formula & symmetry & case & theory & calculated band gap [eV] \\
\hline
Mg4NiCu & P4/mcc & (101) slab, 4.0 Å thick film & r2SCAN+rVV10 & 0.00 \\